Calculated properties

[r2SCAN] bixbyite Sc2O3, N_O–N_O complex: (2+/3+) charge transition level above the VBM = 0.98 eV, (+/2+) charge transition level above the VBM = 1.99 eV, (2-/+) charge transition level above the VBM = 2.35 eV
[HSE06] Sr3Ti2VO9 (space group C2/m), (110)-oriented surface, half a layer of O termination above SrTiO, from the bulk band edges: conduction band minimum below the vacuum level = 4.40 eV